First-principles data

Formula & Symmetry & Functional & Result \\
\hline
layered perovskite Li$_{2}$La$_{2}$Ti$_{3}$O$_{10}$ & - & r2SCAN & magnitude of e²qQ/h at the La site 8.76 MHz; highest-frequency La NQR line 1.88 MHz \\
TaNi$_{2}$Pd & I4/mmm & r2SCAN & magnitude of e²qQ/h at the Ni site 7.04 MHz; highest-frequency Ni NQR line 3.52 MHz; palladium electric field gradient (V$_{zz}$) -10.1 ×10²¹ V/m²; EFG asymmetry parameter η at the Pd site 0.00; magnitude of e²qQ/h at the Pd site 161 MHz; highest-frequency Pd NQR line 48.3 MHz \\
MgZnBi & C2/m & r2SCAN+rVV10 & magnitude of e²qQ/h at the Zn site 26.0 MHz; highest-frequency Zn NQR line 7.67 MHz; bismuth electric field gradient (V$_{zz}$) 20.4 ×10²¹ V/m²; EFG asymmetry parameter η at the Bi site 0.33; magnitude of e²qQ/h at the Bi site 208 MHz; highest-frequency Bi NQR line 34.4 MHz \\
Dy$_{2}$Cu$_{2}$In & P4/mbm & r2SCAN & magnitude of e²qQ/h at the In site 185 MHz; highest-frequency In NQR line 30.8 MHz \\